DFT results

Calculations on Na2TlTaSe4 (space group #121) with the Wannier-Mott model (on r2SCAN's masses and permittivity) yield a binding energy of the exciton by the Wannier-Mott model of 0.150 eV and a radius of the exciton by the Wannier-Mott model of 7.8 Å.

Calculations on RbMgSF (space group P63mc) with the Wannier-Mott model (on r2SCAN's masses and permittivity) yield a binding energy of the exciton by the Wannier-Mott model of 0.453 eV and a radius of the exciton by the Wannier-Mott model of 5.6 Å.

Calculations on CsNaSe (space group #129) with the Wannier-Mott model (on r2SCAN's masses and permittivity) yield a binding energy of the exciton by the Wannier-Mott model of 0.208 eV and a radius of the exciton by the Wannier-Mott model of 9.1 Å.

With the Wannier-Mott model (on r2SCAN's masses and permittivity), we obtain for SnN2H2 (space group #122) a binding energy of the exciton by the Wannier-Mott model of 0.259 eV and a radius of the exciton by the Wannier-Mott model of 8.1 Å.

With the Wannier-Mott model (on r2SCAN's masses and permittivity), we obtain for Al2CF2 (space group P-3m1) a binding energy of the exciton by the Wannier-Mott model of 0.312 eV and a radius of the exciton by the Wannier-Mott model of 6.8 Å.

Calculations on delafossite AgScO2 (space group #166) with the Wannier-Mott model (on r2SCAN's masses and permittivity) yield a binding energy of the exciton by the Wannier-Mott model of 0.168 eV and a radius of the exciton by the Wannier-Mott model of 7.9 Å.

Calculations on Hg(OH)F (space group #160) with the Wannier-Mott model (on r2SCAN's masses and permittivity) yield a binding energy of the exciton by the Wannier-Mott model of 0.253 eV and a radius of the exciton by the Wannier-Mott model of 7.9 Å.